Calculated properties

Within LDA, Ag3SiP7 (#11) is found to have an E_form of -0.1 eV/atom.
Within PET-OMAD-S (machine-learned potential), In2Al4N5Sb (P3m1) (remark: doubtful: it includes the strain energy of another functional's geometry) is found to have an E_form of -0.8 eV/atom.
K3Mn2O2F7 (#15) was studied in PBE+U, where its E_form equals -2.5 eV/atom.
GaAlSe3 (gallium aluminum selenide) (#8) was studied in SevenNet-0+D3(BJ) (machine-learned potential), where its E_form equals -0.6 eV/atom.
Within MACE-MPA-0 (machine-learned potential), BaZnC2O6 (#166) is found to have an E_form of -2.0 eV/atom.
AsNbSe2Te2 (#187) was studied in PBEsol (remark: doubtful: it includes the strain energy of another functional's geometry), where its E_form equals -0.3 eV/atom.
InPGe (#194) was studied in PBEsol, where its E_form equals 0.3 eV/atom.
Pb2HfSnO6 (lead hafnium tin oxide) (#225) was studied in PBE (remark: doubtful: it includes the strain energy of another functional's geometry), where its E_form equals -1.9 eV/atom.
NaGaSTe (#160) was studied in PBEsol, where its E_form equals -0.7 eV/atom.
Sn2GeSiO8 (#47) was studied in r2SCAN, where its E_form equals -2.0 eV/atom.
Within r2SCAN, Cs2PbSnF6 (P4/mmm) is found to have an E_form of -2.7 eV/atom.
D023 TiAl3 (#139) was studied in PBEsol (remark: doubtful: it includes the strain energy of another functional's geometry), where its E_form equals -0.4 eV/atom. When TiAl3 (DO22, I4/mmm) is measured, the formation enthalpy is -146.4 kJ/mol (298 K).
HgCd2STe2 (#156) was studied in PET-OMat-S (machine-learned potential), where its E_form equals -0.4 eV/atom.
HgPbF6 (mercury lead fluoride) (#123) was studied in PBE+D3 (remark: doubtful: it includes the strain energy of another functional's geometry), where its E_form equals -1.7 eV/atom.
Within PBE, γ-TiH (#131) is found to have an E_form of -0.4 eV/atom.
Within r2SCAN, KCd4As3 (R-3m) is found to have an E_form of -0.4 eV/atom.
Within rev-vdW-DF2, In2SbI (#187) is found to have an E_form of -0.1 eV/atom.
Al3P2As (#156) was studied in r2SCAN, where its E_form equals -0.7 eV/atom.
KAgO (F-43m) was studied in PBE, where its E_form equals -0.3 eV/atom.
Within PBE, CdSb2TiS6 (R3) is found to have an E_form of -0.7 eV/atom.
zinc-blende ZnS was studied in PBE+D4 (remark: doubtful: it includes the strain energy of another functional's geometry), where its E_form equals -0.9 eV/atom. In the lab, it shows a formation enthalpy of -203 kJ/mol (β).
ScGaN2 (P3m1) was studied in MS2, where its E_form equals -1.0 eV/atom.
Within LDA, PbSn2O3 (lead tin oxide) (#129) (remark: doubtful: it includes the strain energy of another functional's geometry) is found to have an E_form of -1.4 eV/atom.
Within PBE, YAgAs2 (yttrium silver arsenide) (#129) is found to have an E_form of -0.8 eV/atom.